DFT-r2SCAN predicts that Ge on the Al site paired with N on the O site in sapphire (alumina) (charge 0, C1 symmetry, atom: the defect's N, with 1 Ge and 3 Al as neighbours) has a highest local vibrational mode (LVM) frequency with only this atom allowed to move of 881 cm-1, an Einstein wavenumber along the intermediate principal axis (all other atoms fixed) of 744 cm-1 and an Einstein wavenumber along the softest principal axis (all other atoms fixed) of 551 cm-1. DD-r²SCAN gives Nb on Si's site in beta-Si3N4 (P63/m) (net spin 0 μB at charge +1 and 1 μB at charge 0) a configuration coordinate displacement ΔQ for the +1/0 transition of 1.23 amu^½ Å and a largest single-atom relaxation between charge states +1 and 0 of 0.10 Å.